Calculated properties

formula & space group & case & theory & remark & result \\
\hline
amorphous gallium zinc oxide with an atomic Ga:Zn ratio of 1:1 & - & O atom (neighbours Ga at 1.91 Å (which has 4 O), Ga at 1.94 Å (4 O), Zn at 2.03 Å (4 O), Zn at 2.19 Å (3 O); 3.31 Å from the defect) at an O vacancy holding one H (charge 0; as H on metal; the missing O was bonded to 1 Ga and 3 Zn; nearest metals Zn at 1.7 Å, Zn at 2.0 Å, Ga at 2.2 Å, Zn at 2.7 Å and Zn at 3.0 Å) & HSE06 on r²SCAN geometries & not checked against measurements; a learned potential made the glass; it may ionize in a larger cell; this form is never the stable one in HSE06 & oxygen-17 isotropic hyperfine coupling (HFC) -62.0 MHz; principal ¹⁷O HFCC (smallest in magnitude) -54.7 MHz; principal ¹⁷O hyperfine coupling constant of intermediate magnitude -54.7 MHz; largest-magnitude principal component of the oxygen-17 hyperfine interaction -76.6 MHz \\
ferroelectric Pca21-phase ZrO$_2$ with uncompensated V_O (3.12% of O sites) & - & Zr$_{32}$O$_{62}$ cell, energetically most favorable orientation of this phase when held to the polar phase's (111) plane at 0% equibiaxial strain & HSE06 on r²SCAN+rVV10 geometries & not checked against measurements & highest occupied electronic level measured from that of the polar Pca2_1 film, with energies lined up at the anions 0.00 eV; anion-aligned conduction band edge, with the polar Pca21 film's conduction band edge as zero 0.00 eV \\
TaI/Al$_3$Ta(110) (Al-terminated, Al precoverage 17.2 nm⁻²) & - & cell cross-section 1.4 nm^2 & rev-vdW-DF2 & the surface itself rearranges; an adsorbed state may be short-lived & shortest Ta-Al distance (adsorbate Ta, surface Al) 2.63 Å; intra-adsorbate Ta–I bond length 2.67 Å \\
I-covered W(110) at a coverage of 3.5 I atoms/nm², starting from the clean surface & - & 0.85 nm^2 surface supercell & r²SCAN+rVV10 & - & initial-state mean Bader charge of the surface tungsten atoms that go on to bond 1 added I -0.07 e; avg. Bader partial charge, surface W carrying 1 added I, after modification 0.07 e; initial mean bond distance to back-bonded W neighbours, intact bonds, for surface W that takes up 1 added I 2.717 Å; mean W–W back-bond length after modification, intact back bonds of surface W bonded to 1 added I 2.726 Å \\
cyclo[C(CH$_2$CH$_3$)(SiCl$_2$)CHCHCHCH] species on mixed Ni/Si-terminated NiSi(010) (indexed in the b < a < c cell) & - & - & optB88-vdW//rev-vdW-DF2 & the same calculation in rev-vdW-DF2 missed its lab check & formation energy referenced to gas-phase CH$_4$, SiH$_4$, HCl and H$_2$ 2.62 eV \\
pristine TiC(100) & - & ordered monolayer of the thiol C18H38S (R-SH → RS* + ½ H2, R = octadecyl), 5.36 molecules/nm², 1 per cell & optB88-vdW on rev-vdW-DF2 geometries & not checked against measurements; noisy by about 0.05 eV & substrate work function before coating 4.69 eV \\
4H-SiC & P63mc & Ta on C's site, on the 2a site with 4 Si neighbours at a mean 1.89 Å, in the growth that favours it most, with chemical potentials relative to the elements of -0.98 eV for Ta and -0.39 eV for C & r²SCAN with HSE06 band edges & an unsure finite-size correction; not checked against measurements & formation energy E$_f$ of the defect with charge +5 for a Fermi level at the top of the valence band 6.58 eV; formation energy E$_f$ of the defect with charge +4 for a Fermi level at the top of the valence band 5.99 eV \\
KNbO$_3$ perovskite & - & (111)-oriented film, +2% biaxial strain, Cm, a$_{pc}$ ≤ b$_{pc}$ ≤ c$_{pc}$, single-domain, 0 K, clamped & LDA & the same calculation in r2SCAN+rVV10 missed its lab check; the cell is polar, so this may be a frozen ferroelectric's response & lowest principal static dielectric constant 33.3; intermediate principal component of the diagonalized static dielectric tensor 48.5; largest principal static dielectric constant 63.0 \\
WSi$_2$ (tungsten disilicide) & I4/mmm & freestanding (110) thin film (t = 2.95 nm), 13-layer slab & PBEsol on rescaled r²SCAN geometries & - & electronic density of states at the Fermi energy, N(E$_F$) 0.265 states/(eV atom) \\
amorphous Ga-Zn oxide (Ga:Zn = 1:5) & - & O atom (of those within 4 Å) whose 1s level changes most at an O vacancy holding one H (charge +1) & r²SCAN ΔSCF & not checked against measurements; a learned potential made the glass; without the cell's charged background, about 0.2 eV higher per unit of positive charge; some sites include a lasting rearrangement of the glass & mean O 1s core-level binding-energy shift over the 3 sites bonded to 4 Zn (relative to the O mean in the defect-free film) 0.30 eV \\
aqueous [AsO$_2$(C$_2$O$_4$)(OH)]²⁻/[AsO(C$_2$O$_4$)(OH)]²⁻ couple (2 H⁺ and 2 e⁻ consumed, H$_2$O released) & - & ligand, in any protonation state: oxalate & DLPNO-CCSD(T)/CBS//B3LYP-D4 plus ωB97M-V/SMD solvation with no outer waters & the same calculation in ωB97M-V/SMD missed its lab check; the method's mean absolute error on like measurements is 0.29 V & E°_red (vs. SHE) 0.50 V \\
TiSi & Pnma & Pd on Si's site, rich limits set by the pure elements or spontaneous vacancies, ignoring other compounds & RPBE on r²SCAN geometries & not checked against measurements & heat of solution of bulk palladium at the Ti-rich limit -0.44 eV; heat of solution of bulk palladium at the Si-rich limit 1.04 eV \\
the reaction MoH2(EtCp)2* → MoH(EtCp)2* + H* on Mo(110) precovered with 9.1 O per nm² & - & 1.75 nm² cell & RPBE//rev-vdW-DF2 & an adsorbate's ring lies on the surface, and has nearly left its metal & forward activation barrier from the adsorbed reactant 0.33 eV \\
hydroxylated (0001) surface of hexagonal La$_2$O$_3$ with 10.0 OH groups per nm² & - & surface O atom (bonded to 5 La; 3.4 Å below the adsorbate-free surface's top heavy atom) beside the adsorbed product of the step O-H* + O-AlMe2* → (O)2AlMe* + CH4 (earlier: AlMe3 monomer binds at O-H and loses Me as CH4), 0.83 nm⁻² coverage & PBEsol ΔSCF on r²SCAN+rVV10 geometries & its lab check passed, but had no case like this; one of several forms of this termination; the surface is metastable, as it has a lower form; the substrate's O line converged slowly; the product may have lower forms; a little less sure, as it converged slowly & O 1s chemical shift referenced to the substrate's own O 1s line -0.45 eV \\
a-Al$_2$O$_3$/a-InGaZnO$_4$ stack & - & Al atom (bonded to 4 O at 1.72 to 1.87 Å; bonded to the added O; 3.8 Å into the amorphous Al2O3 from the interface) at interstitial O (charge 0; 2.3 Å into the amorphous Al2O3 from the interface) in a stack & r²SCAN ΔSCF on HSE06 geometries & atoms' shifts narrowly missed their lab check; one small model of the interface; includes a wider rearrangement of the stack; atoms move off their sites; the frozen core made Al's shifts 12% off in test molecules & XPS binding-energy shift of Al 2p from the same atom's defect-free value 0.80 eV \\
GaSb (gallium antimonide) & - & H interstitial adjacent to the H interstitial, charge 0, C1 but nearly Cs symmetry, atom: one of the defect's two H, with 1 H as neighbours & r²SCAN & - & maximum eigenvalue of the atom's 3×3 on-site Hessian block (all other atoms frozen) 31.8 eV/Å²; second-largest eigenvalue of the single-atom Hessian (all other atoms frozen) 0.72 eV/Å²; lowest eigenvalue of the single-atom Hessian (all other atoms frozen) 0.57 eV/Å²; decrease in harmonic zero-point energy on replacing hydrogen with deuterium 51 meV \\
SiO$_2$ (amorphous) with 2.1 × 10¹⁴ OSiMe3/cm² and 2.1 × 10¹⁴ OH/cm² & - & etch step (*O)3Si(OSi(CH3)3) + H2O(g) → (*O)2Si(OH)(OSi(CH3)3) + *OH (H2O breaking the Si-O back bond), Si center with Si-O distances of 1.59, 1.61, 1.65 and 1.65 Å before reaction, 1.65 Å bond cleaved, 1.45 nm² simulation cell & HSE06-D3(BJ)//r²SCAN+rVV10 & not checked against measurements; one patch of a glass that a learned potential made; one site of one small amorphous model & E$_{ads}$ of the reactant (negative if bound) -0.33 eV; product energy relative to the separated reactants -1.03 eV; reaction energy at the most favourable site found (product relative to separated reactants) -1.35 eV \\
isolated H atom adsorbed on a bare, distorted cubic TaN(100) slab & - & - & r²SCAN+rVV10 & not checked against measurements; the slab's magnetism may be an artefact; a soft, vacancy-free slab, unlike the real crystal & adsorption energy relative to the free atom (negative = bound) -2.908 eV \\
second transition state in the aqueous cleavage of the Si-C bond of Si(OH)3-CH3 (a cluster model of a low-k organosilicate) by acid hydrolysis with H3O⁺ & - & no further explicit waters, etchant at 1 mol/L, direct path with no adduct; at this point: Si-O forms and Si-C breaks & B3LYP-D4/C-PCM & - & d(Si–C) for the bond to the leaving group 2.404 Å; imaginary frequency (absolute value) 115 cm-1; silicon–oxygen separation along the forming bond 2.913 Å; ∠(incoming group···central atom–leaving group) 155 degrees \\
homogeneous gas-phase protolytic reaction between RuF5 and HBr producing RuBrF4 and HF & - & - & PBE0-D3(BJ)//ωB97X-D3(BJ) & the same calculation in ωB97M-V missed its lab check on transition metals' reaction enthalpies & enthalpy of reaction at 298 K -89.7 kJ mol⁻¹ \\
clean Si-Co-Si trilayer-terminated CoSi$_2$(111) & - & reacted AlMeCl2 (split into AlCl2 (on Co) and CH3 (on Si)), 0.91 nm⁻² coverage & r²SCAN on r²SCAN+rVV10 geometries & other products may be lower & work function (WF) of the surface with the adsorbed species 5.59 eV \\
Co/Ni(2 ML)/Ru(0001) (single adatom, pseudomorphic film) & - & - & r²SCAN+rVV10 & this method missed its lab check on metal adatoms; a lower site may have been missed; it's partly embedded in the top layer; the added element's arrangement is assumed & adsorption energy relative to the free atom (negative = bound) -4.138 eV \\
NbN (niobium nitride) & P$\bar{6}$m2 & substitutional Mn on the N site & PBEsol on r²SCAN geometries & not checked against measurements & E$_{sol}$(Mn) vs. bulk Mn and N$_2$ 7.31 eV \\
amorphous In-Zn oxide (In:Zn = 1:2) & - & Zn atom (bonded to 4 O; 3.99 Å from the defect) at interstitial H (charge +1; as a hydroxyl; nearest metals In at 2.5 Å, In at 2.5 Å, In at 2.6 Å, In at 2.7 Å and In at 3.5 Å) & HSE06 on r²SCAN geometries & such values missed their lab check; a learned potential made the glass; includes a lasting rearrangement of the glass & ⁶⁷Zn C_Q 22.6 MHz \\